First-principles data

MACE-MPA-0+D3(BJ) (machine-learned potential) gives a neutral Br interstitial in ReCl2Br2 [Immm] (30-atom cell, from the pure elements) a defect formation enthalpy ΔHf of 1.43 eV.
DFT (r2SCAN) gives ordered BaAl0.75In0.25SnH [P3m1] a BaInSnH–BaAlSnH mixing energy (P3m1 endmembers as reference) of 1.173 meV atom⁻¹.